Ta(110) (clean surface), C atom (bonded to H, 2 C and Hf, and to 3 Ta of the surface) of intact adsorbed HfCp(NMe2)3, 0.81 nm⁻² coverage; r2SCAN+rVV10 (remark: partly dissociated, with a bond stretched by over 18%); height along the surface normal, measured from the adsorbate-free slab's topmost heavy atom: 2.0 Å